Relaxed structures from a DFT study of these cases:
- a regular Si-Si bond with added 2 F near the interface of SiO2 on Si0.75Ge0.25(001) strained to Si
- a regular Si-Si bond near the interface of SiO2 on Si0.75Ge0.25(001) strained to Si

They can include metastable forms and reference structures, such as a clean host or a free molecule. Learned potentials proposed many of the starting structures, and made any amorphous part.

A periodic cell (F2Ge20H6O69Si113), relaxed in r2SCAN:
210
Lattice="10.8886 0 0 0 10.8886 0 0.5327 0.1803 30.2467" pbc="T T T"
O 2.812 8.19 0.152
O 8.322 2.704 0.251
Si 4.398 4.121 0.649
Si 1.652 7.1 0.599
Si 3.936 9.313 0.622
Si 1.279 1.271 0.72
Si 9.136 9.102 0.748
Si 7.242 1.563 0.766
Si 9.438 3.774 0.834
Si 7.451 7.37 0.764
Si 2.805 5.413 1.855
Si 5.575 8.194 1.941
Si 2.825 0.026 1.972
Si 8.316 5.513 1.971
Si 0.089 8.197 1.968
Si 5.675 2.763 2.058
Si 8.282 10.843 2.099
Si 0.042 2.603 2.178
Si 4.213 1.387 3.326
Si 1.496 4.059 3.321
Si 4.201 6.766 3.266
Si 1.469 9.539 3.348
Si 6.996 4.137 3.405
Si 9.698 6.792 3.376
Si 6.846 9.537 3.409
Si 9.61 1.266 3.521
Si 2.867 2.738 4.707
Si 2.865 8.154 4.663
Si 8.29 8.168 4.708
Si 8.306 2.737 4.787
Ge 0.132 5.392 4.764
Ge 5.526 5.429 4.752
Ge 0.119 10.804 4.843
Ge 5.501 10.891 4.793
Ge 1.531 6.806 6.136
Ge 6.943 6.821 6.15
Si 4.152 9.478 6.149
Ge 1.517 1.374 6.154
Ge 6.925 1.384 6.182
Si 4.179 4.047 6.155
Si 9.658 4.038 6.187
Si 9.605 9.452 6.189
Si 2.857 5.406 7.545
Si 8.295 5.406 7.529
Si 10.993 8.122 7.533
Si 5.54 8.168 7.537
Si 2.838 10.847 7.537
Si 8.285 10.851 7.548
Si 5.531 2.724 7.551
Si 11.011 2.699 7.564
Si 4.179 1.344 8.887
Si 9.632 1.335 8.912
Si 1.503 4.035 8.916
Si 6.926 4.057 8.892
Si 4.202 6.783 8.903
Si 9.645 6.762 8.896
Si 1.472 9.477 8.883
Si 6.916 9.503 8.912
Si 8.288 8.123 10.247
Si 2.879 2.702 10.292
Si 8.271 2.709 10.265
Ge 5.563 5.405 10.307
Ge 10.988 5.372 10.296
Si 2.84 8.14 10.255
Ge 10.985 10.816 10.289
Ge 5.52 10.872 10.29
Ge 1.525 1.311 11.679
Ge 6.888 1.399 11.713
Si 4.215 4.033 11.72
Si 9.592 4.026 11.687
Ge 1.517 6.757 11.691
Ge 6.968 6.787 11.73
Si 9.598 9.438 11.662
Si 4.172 9.47 11.663
Si 10.964 2.656 12.985
Si 10.936 8.063 13.031
Si 5.542 8.17 13.048
Si 8.212 10.791 12.987
Si 2.903 5.394 13.1
Si 8.296 5.37 13.145
Si 2.851 10.778 13.086
Si 5.544 2.757 13.193
Si 9.585 1.251 14.26
Si 1.431 4.009 14.315
Si 1.439 9.356 14.356
Si 6.89 9.497 14.44
Si 4.203 1.257 14.457
Si 9.641 6.748 14.508
Si 4.274 6.819 14.461
Si 6.94 4.128 14.628
Si 10.947 10.757 15.568
Si 8.394 2.624 15.745
Si 2.856 2.732 15.672
F 4.034 3.856 15.788
Ge 11.093 5.375 15.829
Si 2.827 8.099 15.781
Si 8.327 8.225 15.794
Ge 5.624 10.914 15.92
Ge 5.8 5.818 16.037
O 1.108 0.957 16.227
Si 10.097 3.6 17.023
Si 3.971 9.653 17.087
Si 9.518 9.722 17.068
Si 7.384 1.108 17.208
Si 1.839 6.468 17.176
O 2.406 2.663 17.275
Si 0.89 2.046 17.427
Ge 6.998 7.339 17.577
O 8.446 10.827 17.641
O 2.945 5.383 17.717
H 3.014 10.597 17.728
Si 4.52 4.973 17.794
O 5.119 3.481 18.111
H 9.687 3.955 18.392
O 10.1 8.921 18.373
O 1.142 7.112 18.497
O 7.062 1.886 18.605
Si 5.359 8.753 18.67
O 0.481 1.237 18.767
O 7.537 4.488 19.03
Si 6.422 3.291 19.085
F 4.962 5.617 19.206
O 9.609 6.396 19.198
Si 10.67 7.633 19.183
Si 8.014 6.027 19.36
O 6.013 10.019 19.5
O 4.586 7.911 19.833
Si 11.026 1.3 20.351
O 5.924 3.161 20.602
O 9.435 1.288 20.723
O 11.054 8.16 20.665
O 0.769 2.688 20.857
O 4.645 0.89 21.027
O 7.765 6.286 20.954
Si 5.699 10.557 21.004
O 0.752 10.816 20.977
O 3.33 3.136 21.166
Si 4.75 2.449 21.449
Si 4.578 7.866 21.446
O 7.086 0.233 21.586
O 1.656 5.096 21.62
Si 10.939 9.482 21.593
Si 8.661 0.369 21.828
Si 1.856 3.472 21.753
O 9.354 9.792 21.786
O 3.072 7.446 21.868
O 5.066 9.354 21.902
O 5.554 6.788 22.142
Si 7.02 6.165 22.39
Si 2.37 6.181 22.593
O 6.962 4.622 22.89
O 5.191 2.617 22.997
O 0.742 9.203 23.016
O 1.612 2.915 23.245
O 8.836 1.005 23.299
O 3.51 5.328 23.369
O 7.737 7.016 23.573
O 1.339 6.738 23.7
Si 6.204 3.553 23.846
H 2.037 3.323 24.007
Si 0.659 8.114 24.203
O 10.025 7.786 24.546
O 7.22 2.587 24.646
Si 8.108 1.234 24.719
O 5.346 4.391 24.937
Si 3.929 5.156 24.912
Si 8.575 7.251 24.939
O 7.191 10.825 25.112
O 2.743 4.232 25.538
O 1.384 8.697 25.505
O 4.037 6.601 25.608
O 8.698 5.842 25.749
O 9.298 1.453 25.789
O 7.927 8.39 25.901
O 5.418 8.869 25.957
Si 6.869 9.595 26.133
H 2.843 10.664 26.142
O 0.743 2.713 26.384
Si 4.534 7.705 26.684
Si 2.147 9.493 26.684
Si 2.018 3.596 26.837
Si 10.145 2.264 26.891
O 9.347 3.643 27.224
Si 8.95 5.22 27.225
O 3.239 8.446 27.314
O 3.097 2.652 27.579
O 6.916 10.236 27.628
O 5.257 4.197 27.671
O 1.604 4.817 27.8
O 5.396 6.884 27.797
O 1.072 9.991 27.789
O 10.159 6.063 27.932
O 5.351 1.482 27.983
O 10.348 1.231 28.132
O 7.583 5.384 28.064
Si 4.546 2.855 28.261
Si 6.004 5.482 28.349
Si 6.139 0.261 28.715
Si 0.559 5.555 28.784
Si 11.003 10.793 28.815
O 9.893 9.767 29.416
O 1.367 6.75 29.513
O 5.098 10.205 29.528
H 7.704 7.32 29.575
O 7.209 0.95 29.703
O 4.397 3.143 29.849
O 10.902 4.47 29.844
H 2.337 2.389 29.972
O 5.757 5.385 29.957
O 0.941 0.34 30.13

A periodic cell (F2Ge20H6O69Si113), relaxed in r2SCAN:
210
Lattice="10.8886 0 0 0 10.8886 0 0.5327 0.1803 30.2467" pbc="T T T"
O 2.816 8.211 0.135
O 8.328 2.72 0.242
Si 1.659 7.119 0.589
Si 3.942 9.331 0.606
Si 1.29 1.306 0.719
Si 4.429 4.123 0.654
Si 7.459 7.392 0.747
Si 9.152 9.115 0.741
Si 7.259 1.574 0.771
Si 9.441 3.791 0.829
Si 2.816 5.426 1.832
Si 5.582 8.215 1.923
Si 2.836 0.051 1.955
Si 8.322 5.537 1.955
Si 0.102 8.216 1.964
Si 5.696 2.776 2.068
Si 8.301 10.859 2.094
Si 0.045 2.627 2.176
Si 4.206 6.788 3.245
Si 4.216 1.408 3.317
Si 1.5 4.087 3.307
Si 1.477 9.569 3.333
Si 7.01 4.166 3.396
Si 9.7 6.816 3.363
Si 6.849 9.56 3.393
Si 9.617 1.291 3.516
Si 2.868 8.18 4.64
Si 2.869 2.763 4.69
Ge 0.133 5.418 4.747
Ge 5.532 5.457 4.731
Si 8.29 8.193 4.692
Si 8.311 2.765 4.776
Ge 0.127 10.831 4.832
Ge 5.502 10.913 4.777
Ge 1.517 1.408 6.143
Si 4.183 4.077 6.127
Ge 1.526 6.841 6.11
Ge 6.939 6.851 6.133
Si 4.148 9.505 6.13
Ge 6.92 1.416 6.158
Si 9.656 4.071 6.174
Si 9.602 9.484 6.168
Si 11.007 2.736 7.548
Si 5.526 2.755 7.527
Si 2.858 5.439 7.503
Si 8.29 5.438 7.513
Si 5.533 8.196 7.518
Si 10.986 8.154 7.509
Si 2.834 10.877 7.52
Si 8.277 10.887 7.52
Si 4.176 1.376 8.863
Si 9.614 1.375 8.884
Si 1.508 4.083 8.877
Si 6.913 4.09 8.871
Si 4.185 6.811 8.873
Si 9.639 6.8 8.875
Si 1.458 9.511 8.862
Si 6.906 9.541 8.881
Si 2.869 2.744 10.248
Si 8.261 2.749 10.244
Si 2.825 8.169 10.226
Si 8.27 8.164 10.214
Ge 5.538 5.434 10.277
Ge 11.003 5.421 10.264
Ge 5.514 10.902 10.271
Ge 10.957 10.851 10.256
Ge 1.499 1.363 11.621
Si 9.6 4.084 11.636
Si 4.16 9.485 11.63
Si 9.568 9.484 11.638
Ge 6.878 1.433 11.692
Si 4.186 4.063 11.694
Ge 1.5 6.816 11.692
Ge 6.936 6.833 11.678
Si 10.943 2.696 12.945
Si 10.912 8.143 13.023
Si 5.497 8.165 13.033
Si 2.805 10.808 13.002
Si 8.196 10.831 12.986
Si 8.274 5.419 13.055
Si 2.905 5.453 13.083
Si 5.536 2.799 13.156
Si 9.585 1.296 14.255
Si 1.386 4.082 14.271
Si 4.172 1.239 14.37
Si 9.559 6.834 14.443
Si 1.399 9.471 14.352
Si 6.839 9.523 14.402
Si 6.912 4.23 14.528
Si 4.322 6.771 14.488
Si 2.772 2.688 15.529
Si 8.317 2.688 15.64
Si 10.953 10.887 15.647
Ge 10.981 5.435 15.747
Si 2.816 8.153 15.658
Si 8.283 8.312 15.791
F 4.034 3.669 15.886
Ge 5.53 10.891 15.889
Ge 5.66 5.583 16.141
O 1.132 1.189 16.267
Si 9.935 3.714 16.993
Si 1.68 6.64 17.014
Si 7.215 1.238 17.099
Si 3.904 9.603 17.103
Si 9.403 9.877 17.112
O 2.352 2.886 17.328
Si 0.736 2.205 17.496
O 2.836 5.573 17.521
Ge 6.914 7.294 17.457
O 8.318 0.128 17.64
H 2.949 10.555 17.747
Si 3.1 4.162 18.201
O 6.615 2.118 18.348
H 9.463 4.065 18.345
O 0.981 7.276 18.337
O 9.916 9.057 18.448
O 4.6 3.838 18.588
Si 5.314 8.594 18.62
O 0.482 1.388 18.849
Si 6.103 3.437 19.13
O 7.229 4.604 19.088
O 9.493 6.438 19.107
Si 10.525 7.7 19.122
Si 7.885 6.111 19.334
F 2.107 4.104 19.424
O 5.858 9.894 19.487
O 4.745 7.525 19.754
Si 10.963 1.215 20.42
O 10.974 8.081 20.631
O 9.354 1.123 20.683
O 5.829 3.06 20.666
O 0.713 10.691 20.897
O 7.765 6.33 20.959
Si 5.624 10.379 21.015
O 4.641 0.759 21.165
O 0.666 2.493 21.168
Si 4.56 7.62 21.369
O 3.274 2.926 21.453
Si 4.745 2.312 21.605
Si 10.932 9.38 21.591
O 7.054 10.843 21.585
O 3.045 7.164 21.716
Si 8.607 0.234 21.839
O 4.925 9.144 21.812
O 1.543 4.882 21.887
O 9.374 9.7 21.906
Si 1.79 3.269 22.022
O 5.539 6.63 22.179
Si 7.051 6.116 22.402
Si 2.373 6.029 22.662
O 7.054 4.562 22.887
O 0.827 9.103 22.965
O 5.317 2.512 23.103
O 8.752 1 23.247
O 3.564 5.23 23.408
O 1.594 2.723 23.524
O 7.73 7 23.582
O 1.463 6.716 23.798
Si 6.305 3.527 23.894
H 2.056 3.17 24.242
Si 0.709 8.08 24.21
O 10.064 7.724 24.484
Si 8.164 1.224 24.73
O 7.326 2.609 24.74
Si 4.008 5.124 24.947
Si 8.609 7.233 24.924
O 5.444 4.395 24.956
O 7.241 10.828 25.146
O 1.357 8.734 25.516
O 2.84 4.21 25.612
O 4.106 6.593 25.593
O 9.423 1.415 25.725
O 8.715 5.823 25.732
O 7.999 8.392 25.889
O 5.479 8.86 25.966
H 2.879 10.659 26.127
Si 6.929 9.583 26.151
O 0.798 2.731 26.424
Si 4.581 7.698 26.677
Si 2.176 9.498 26.681
Si 10.194 2.25 26.87
Si 2.078 3.59 26.898
O 9.356 3.61 27.182
Si 8.975 5.191 27.203
O 3.269 8.434 27.28
O 3.133 2.618 27.633
O 6.971 10.213 27.65
O 5.278 4.192 27.677
O 5.43 6.877 27.8
O 1.131 10.004 27.809
O 1.672 4.821 27.85
O 10.199 6.031 27.888
O 5.413 1.478 27.964
O 10.365 1.22 28.114
O 7.616 5.365 28.056
Si 4.597 2.837 28.276
Si 6.038 5.474 28.35
Si 6.177 0.252 28.715
Si 0.582 5.56 28.784
Si 11.036 10.8 28.815
O 9.927 9.77 29.409
O 1.354 6.779 29.51
O 5.109 10.211 29.507
H 7.717 7.342 29.556
O 7.23 0.943 29.717
O 10.907 4.481 29.837
O 4.463 3.116 29.865
H 2.349 2.435 29.981
O 5.793 5.381 29.957
O 0.954 0.375 30.13

A periodic cell (F2Ge20H6O69Si113, charge +1, net moment 1 μB), relaxed in r2SCAN:
210
Lattice="10.8886 0 0 0 10.8886 0 0.5327 0.1803 30.2467" pbc="T T T"
O 2.812 8.216 0.138
O 8.324 2.721 0.247
Si 4.429 4.125 0.644
Si 1.656 7.123 0.588
Si 3.94 9.335 0.604
Si 1.287 1.308 0.714
Si 7.455 7.393 0.749
Si 9.15 9.112 0.744
Si 7.259 1.572 0.772
Si 9.434 3.794 0.834
Si 2.815 5.428 1.827
Si 5.578 8.218 1.923
Si 2.833 0.054 1.953
Si 8.314 5.538 1.96
Si 0.099 8.216 1.967
Si 5.692 2.777 2.064
Si 8.301 10.858 2.096
Si 0.043 2.629 2.174
Si 4.2 6.79 3.241
Si 4.212 1.412 3.314
Si 1.497 4.091 3.302
Si 1.473 9.573 3.332
Si 7.002 4.166 3.398
Si 9.695 6.817 3.364
Si 6.846 9.562 3.392
Si 9.615 1.293 3.516
Si 2.863 8.183 4.637
Si 2.864 2.768 4.686
Ge 0.129 5.42 4.745
Ge 5.523 5.458 4.729
Si 8.285 8.195 4.69
Si 8.307 2.767 4.775
Ge 0.123 10.833 4.832
Ge 5.497 10.915 4.774
Ge 1.513 1.413 6.138
Si 4.172 4.082 6.128
Ge 1.52 6.846 6.107
Ge 6.932 6.853 6.128
Si 4.142 9.508 6.127
Ge 6.914 1.418 6.156
Si 9.652 4.073 6.17
Si 9.595 9.486 6.166
Si 11.002 2.737 7.544
Si 5.518 2.758 7.522
Si 2.847 5.446 7.505
Si 8.282 5.441 7.507
Si 5.527 8.199 7.513
Si 10.978 8.157 7.506
Si 2.828 10.881 7.515
Si 8.271 10.888 7.519
Si 4.168 1.381 8.86
Si 9.612 1.375 8.88
Si 1.496 4.086 8.878
Si 6.907 4.092 8.864
Si 4.178 6.819 8.871
Si 9.626 6.805 8.869
Si 1.448 9.519 8.855
Si 6.899 9.54 8.878
Si 2.857 2.743 10.247
Si 8.255 2.748 10.234
Si 2.818 8.184 10.219
Si 8.264 8.168 10.216
Ge 5.534 5.439 10.269
Ge 10.983 5.423 10.257
Ge 5.509 10.906 10.26
Ge 10.951 10.853 10.258
Ge 1.488 1.367 11.627
Si 9.585 4.079 11.632
Si 4.143 9.513 11.624
Si 9.56 9.488 11.642
Ge 6.885 1.422 11.682
Si 4.185 4.065 11.68
Ge 1.48 6.83 11.666
Ge 6.926 6.834 11.679
Si 10.922 2.692 12.947
Si 2.871 5.447 13.04
Si 10.901 8.143 13.021
Si 5.502 8.204 13.01
Si 2.8 10.83 13.021
Si 8.192 10.83 13.003
Si 5.529 2.78 13.134
Si 8.279 5.429 13.06
Si 9.576 1.297 14.28
Si 1.36 4.097 14.25
Si 1.385 9.475 14.345
Si 4.188 1.255 14.391
Si 4.235 6.838 14.412
Si 6.828 9.527 14.423
Si 6.952 4.149 14.508
Si 9.561 6.83 14.455
Si 2.841 2.795 15.481
Si 8.336 2.664 15.723
Si 2.782 8.172 15.682
Si 10.947 10.874 15.655
F 4.036 3.867 15.801
Ge 10.991 5.44 15.76
Si 8.246 8.267 15.804
Ge 5.817 5.778 15.857
Ge 5.532 10.903 15.923
O 1.134 1.133 16.297
Si 9.994 3.708 17.023
Si 1.688 6.63 17.038
Si 3.898 9.609 17.115
Si 9.399 9.832 17.124
Si 7.224 1.204 17.176
O 2.43 2.896 17.273
Si 0.804 2.19 17.493
O 2.864 5.58 17.533
Ge 6.9 7.23 17.518
O 8.324 10.966 17.668
H 2.946 10.54 17.788
Si 3.24 4.158 18.131
O 4.799 3.905 18.299
H 9.559 4.055 18.388
O 0.995 7.243 18.37
O 6.664 2.042 18.471
O 9.918 9.013 18.45
Si 5.276 8.565 18.636
O 0.534 1.392 18.852
Si 6.133 3.421 19.131
O 7.321 4.529 19.124
O 9.507 6.423 19.146
Si 10.545 7.683 19.159
Si 7.92 6.048 19.384
F 2.452 3.989 19.475
O 5.881 9.854 19.464
O 4.716 7.509 19.771
Si 10.966 1.23 20.419
O 5.601 3.189 20.62
O 10.999 8.097 20.65
O 9.356 1.115 20.654
O 0.724 10.716 20.921
O 7.747 6.318 20.98
Si 5.636 10.385 20.983
O 4.663 0.777 21.069
O 0.616 2.547 21.136
Si 4.548 7.636 21.393
O 7.064 10.847 21.548
Si 4.687 2.299 21.624
Si 10.947 9.399 21.613
O 3.176 2.798 21.683
O 3.032 7.202 21.742
Si 8.613 0.239 21.827
O 1.556 4.913 21.82
O 4.924 9.168 21.792
O 9.381 9.706 21.9
Si 1.688 3.3 22.075
O 5.529 6.647 22.195
Si 7.031 6.111 22.432
Si 2.359 6.041 22.656
O 7.034 4.552 22.886
O 0.832 9.116 22.988
O 5.398 2.44 23.062
O 8.745 1.01 23.23
O 3.54 5.224 23.397
O 1.285 2.877 23.572
O 7.715 6.993 23.601
O 1.434 6.706 23.789
Si 6.311 3.494 23.893
Si 0.697 8.075 24.221
H 1.779 3.258 24.305
O 10.048 7.728 24.472
Si 8.179 1.218 24.729
O 7.343 2.606 24.753
O 5.403 4.334 24.932
Si 3.99 5.109 24.937
Si 8.606 7.225 24.939
O 7.263 10.817 25.142
O 1.345 8.705 25.536
O 2.806 4.227 25.614
O 4.136 6.579 25.573
O 9.447 1.406 25.71
O 8.719 5.81 25.733
O 8.001 8.38 25.907
O 5.484 8.858 25.956
H 2.874 10.635 26.12
Si 6.935 9.578 26.153
O 0.807 2.727 26.447
Si 4.594 7.687 26.664
Si 2.178 9.476 26.688
Si 10.2 2.239 26.871
Si 2.087 3.588 26.914
O 9.354 3.593 27.183
Si 8.985 5.177 27.203
O 3.277 8.411 27.271
O 3.158 2.612 27.614
O 5.3 4.191 27.671
O 6.974 10.208 27.651
O 5.448 6.873 27.788
O 1.144 9.988 27.824
O 1.697 4.803 27.891
O 10.22 6.015 27.87
O 5.433 1.479 27.963
O 10.363 1.201 28.11
O 7.634 5.364 28.068
Si 4.615 2.837 28.268
Si 6.053 5.473 28.348
Si 6.184 0.248 28.716
Si 0.59 5.557 28.79
Si 11.039 10.788 28.817
O 9.929 9.759 29.413
O 1.349 6.787 29.513
O 5.108 10.213 29.506
H 7.715 7.343 29.558
O 7.235 0.93 29.726
O 10.898 4.494 29.849
O 4.465 3.119 29.857
H 2.348 2.435 29.973
O 5.795 5.384 29.954
O 0.948 0.374 30.135

A periodic cell (F2Ge20H6O69Si113, charge +2), relaxed in r2SCAN:
210
Lattice="10.8886 0 0 0 10.8886 0 0.5327 0.1803 30.2467" pbc="T T T"
O 2.812 8.218 0.139
O 8.324 2.722 0.249
Si 4.429 4.127 0.64
Si 1.655 7.126 0.584
Si 3.939 9.337 0.6
Si 1.285 1.307 0.709
Si 7.453 7.391 0.746
Si 9.149 9.112 0.74
Si 7.259 1.574 0.77
Si 9.432 3.796 0.834
Si 2.814 5.429 1.822
Si 5.577 8.218 1.919
Si 2.831 0.056 1.951
Si 8.311 5.539 1.96
Si 0.097 8.218 1.965
Si 5.691 2.778 2.061
Si 8.302 10.859 2.093
Si 0.043 2.629 2.172
Si 4.198 6.79 3.237
Si 4.211 1.414 3.309
Si 1.497 4.093 3.297
Si 1.471 9.575 3.328
Si 6.998 4.166 3.396
Si 9.694 6.818 3.36
Si 6.844 9.563 3.386
Si 9.615 1.293 3.512
Si 2.862 8.184 4.632
Si 2.863 2.77 4.68
Ge 0.128 5.42 4.739
Ge 5.518 5.458 4.727
Si 8.284 8.196 4.684
Ge 5.496 0.028 4.767
Si 8.305 2.767 4.77
Ge 0.121 10.833 4.83
Ge 1.513 1.414 6.131
Ge 6.912 1.417 6.15
Si 4.167 4.082 6.127
Ge 1.517 6.847 6.101
Ge 6.93 6.853 6.121
Si 4.141 9.51 6.119
Si 9.652 4.075 6.163
Si 9.592 9.486 6.161
Si 11 2.737 7.536
Si 5.517 2.757 7.517
Si 2.84 5.448 7.504
Si 8.282 5.441 7.498
Si 5.526 8.2 7.503
Si 10.977 8.157 7.499
Si 2.827 10.881 7.507
Si 8.268 10.889 7.513
Si 1.445 9.522 8.845
Si 4.166 1.379 8.855
Si 9.614 1.374 8.871
Si 1.488 4.084 8.877
Si 6.909 4.09 8.853
Si 4.175 6.825 8.863
Si 9.624 6.805 8.861
Si 6.898 9.537 8.87
Si 2.852 2.739 10.242
Si 8.256 2.745 10.223
Si 2.813 8.19 10.209
Si 8.268 8.172 10.207
Ge 5.535 5.44 10.251
Ge 10.97 5.42 10.256
Ge 5.506 10.9 10.253
Ge 10.951 10.854 10.253
Ge 1.482 1.369 11.628
Si 9.578 4.066 11.634
Ge 1.47 6.838 11.649
Si 4.126 9.524 11.622
Si 9.561 9.491 11.637
Ge 6.893 1.41 11.667
Si 4.189 4.068 11.66
Ge 6.925 6.835 11.663
Si 10.923 2.69 12.957
Si 2.863 5.446 13.007
Si 10.901 8.147 13.017
Si 5.515 8.226 12.986
Si 2.793 10.844 13.036
Si 8.2 10.831 13.004
Si 5.527 2.769 13.103
Si 8.283 5.443 13.055
Si 1.365 4.113 14.243
Si 9.581 1.293 14.292
Si 1.384 9.469 14.349
Si 4.201 1.275 14.395
Si 4.201 6.868 14.371
Si 6.821 9.537 14.418
Si 6.979 4.089 14.488
Si 9.572 6.825 14.456
Si 2.906 2.876 15.463
Si 2.777 8.173 15.699
Si 10.933 10.847 15.663
Si 8.357 2.648 15.761
F 4.082 3.985 15.776
Ge 11.002 5.442 15.77
Ge 5.889 5.838 15.752
Si 8.195 8.216 15.789
Ge 5.531 10.91 15.927
O 1.122 1.078 16.333
Si 10.03 3.701 17.037
Si 1.695 6.623 17.061
Si 3.895 9.621 17.116
Si 9.361 9.79 17.141
Si 7.215 1.192 17.2
O 2.482 2.906 17.242
Si 0.841 2.173 17.495
O 2.874 5.579 17.567
Ge 6.853 7.171 17.577
O 8.302 10.936 17.675
H 2.94 10.545 17.792
Si 3.294 4.154 18.132
O 4.878 3.959 18.209
H 9.606 4.047 18.405
O 0.994 7.243 18.381
O 6.655 2.021 18.498
O 9.889 8.977 18.456
Si 5.242 8.573 18.658
O 0.568 1.405 18.867
Si 6.134 3.415 19.14
O 7.356 4.488 19.161
O 9.511 6.402 19.153
Si 10.545 7.669 19.182
Si 7.942 6.005 19.428
F 2.583 3.91 19.5
O 5.878 9.854 19.46
O 4.689 7.515 19.781
Si 10.976 1.237 20.433
O 9.363 1.117 20.645
O 5.496 3.22 20.585
O 10.999 8.1 20.66
O 0.729 10.72 20.93
O 4.659 0.783 21.049
O 7.756 6.316 21.003
Si 5.639 10.396 20.986
O 0.609 2.565 21.138
Si 4.541 7.646 21.413
O 7.069 10.863 21.528
Si 4.658 2.294 21.636
Si 10.948 9.405 21.629
Si 8.617 0.247 21.827
O 3.143 2.756 21.773
O 1.576 4.924 21.792
O 3.026 7.223 21.763
O 4.934 9.177 21.795
O 9.38 9.711 21.895
Si 1.661 3.317 22.103
O 5.528 6.646 22.188
Si 7.025 6.11 22.456
Si 2.355 6.046 22.661
O 7.031 4.548 22.886
O 5.433 2.424 23.036
O 0.831 9.117 23
O 8.746 1.016 23.227
O 3.536 5.228 23.398
O 1.188 2.946 23.59
O 7.696 6.996 23.621
O 1.417 6.697 23.788
Si 6.315 3.483 23.895
Si 0.688 8.068 24.23
H 1.687 3.291 24.338
O 10.034 7.728 24.46
Si 8.185 1.214 24.733
O 7.347 2.602 24.758
O 5.389 4.313 24.923
Si 3.986 5.104 24.939
Si 8.601 7.224 24.953
O 7.272 10.81 25.137
O 1.332 8.688 25.549
O 2.797 4.232 25.615
O 4.148 6.574 25.57
O 9.455 1.402 25.709
O 8.719 5.805 25.736
O 8.006 8.378 25.924
O 5.488 8.857 25.952
H 2.862 10.626 26.103
Si 6.938 9.578 26.156
O 0.808 2.728 26.45
Si 4.599 7.686 26.662
Si 2.177 9.47 26.688
Si 10.202 2.236 26.873
Si 2.087 3.589 26.92
O 9.353 3.588 27.187
Si 8.986 5.171 27.207
O 3.28 8.408 27.267
O 3.161 2.612 27.613
O 5.3 4.195 27.669
O 6.974 10.211 27.651
O 5.453 6.877 27.789
O 1.152 9.987 27.831
O 1.701 4.801 27.901
O 10.221 6.012 27.869
O 5.438 1.484 27.962
O 10.365 1.198 28.112
O 7.637 5.363 28.073
Si 4.618 2.84 28.265
Si 6.055 5.476 28.348
Si 6.184 0.252 28.714
Si 0.591 5.559 28.791
Si 11.04 10.785 28.817
O 9.929 9.755 29.411
O 1.347 6.793 29.512
O 5.107 10.217 29.506
H 7.714 7.34 29.556
O 7.235 0.929 29.729
O 4.465 3.12 29.856
O 10.899 4.501 29.857
H 2.347 2.432 29.968
O 5.796 5.387 29.955
O 0.942 0.369 30.142
